DFT results

- amorphous SiO2 with 4.1 OH/nm², reaction Mo(PhEt)2 → Mo(PhEt)* + PhEt (Mo(PhEt)2 = bis(ethylbenzene)molybdenum), lateral cell area: 1.45 nm²: ωB97M-V//r2SCAN+rVV10 (remark: r2SCAN+rVV10 missed its lab check on barriers; a lower path may exist; from a constrained structure, not a true saddle; one patch of a glass that a learned potential made; the slab has a lower form) ΔE‡ (from the adsorbed state) 2.76 eV, transition-state level, with the zero of energy at the separated reactants 1.41 eV